{"compound": "MgLuNO", "space_group": "P4/mmm, #123", "method": "DFT-HSE06", "mass density [g/cc]": 7.945, "average nearest-neighbor distance ⟨d_NN⟩ [Å]": 2.233, "lattice constant a [Å]": 3.276, "c-axis length [Å]": 4.466, "⟨d⟩ from the Lu site to its 6 NNs [Å]": 2.289}